DFT results

Compound & Symmetry & System & Theory & Remark & Result & measured \\
\hline
Cs$_2$P$_3$ & Fmmm, orthorhombic & substitutional potassium impurity at the cesium site (10-fold site), 1 out of 12 & DFT-PBE & doubtful: it includes the strain energy of another functional's geometry & substitution energy 0.19 eV & - \\
In$_6$SSe$_2$Te$_3$ & Cm, monoclinic & two-dimensional (2D) nanosheet, 2-layer stack & PBE+D3(BJ) & - & cleaving energy 0.52 J m-2 & - \\
(110) ordered RbCl$_{0.5}$Br$_{0.5}$ surface & P4/mmm, tetragonal & 5.8 Å thin film & DFT-PBE & - & ionization potential 5.43 eV & - \\
(001) rock-salt CHf surface & - & 11.5 Å thin film & DFT (r2SCAN) & - & vacuum work function 4.17 eV & CHf (Fm-3m): work function 3.47 eV (298 K) \\
PtCrSb2 & P-3m1 & (10-10) surface, 7.1 Å film & DFT-PBEsol & - & vacuum work function 4.74 eV & - \\
O$_2$Ru & P4$_2$/mnm, tetragonal & neutral carbon at an interstitial site, Ru-rich limit, 24-atom supercell & DFT-PBE & doubtful: it includes the strain energy of another functional's geometry & defect formation enthalpy ΔH$_f$ 3.94 eV & - \\
(001) rutile GeO$_2$ surface & P4$_2$/mnm, tetragonal & 4.3 Å thin film & DFT (LDA) & - & ionization potential 7.05 eV & - \\
R8 Si & R-3 & Al substituting for Si (site 2 of 2), 1 in 32 & DFT (r2SCAN) & - & substitution energy 0.76 eV & - \\
ordered ZrBr$_{1.5}$Cl$_{2.5}$ & P1, triclinic & - & PBE+D3(BJ) & - & enthalpy of formation -1.84 eV/atom & - \\
(100) GeSiW surface & I4mm, tetragonal & 6.6 Å thin film & WC & - & density of states within about 0.2 eV of the Fermi energy 0.756 states/eV per atom & - \\
ordered Si$_{0.5}$Ge$_{0.125}$Sn$_{0.375}$ & R3m, rhombohedral & substitutional aluminum impurity at the silicon site (site 3 of 4), x_Al = 25% & MS2 & - & density of states within about 0.4 eV of the Fermi energy 0.191 states/eV per atom & - \\
Al$_5$Ni$_2$ & R$\bar{3}$m, rhombohedral & - & EAM (force field) & - & lowest q = 0 optical phonon frequency ν$_{opt}$ (minus sign if imaginary) 66.57 cm-1 & - \\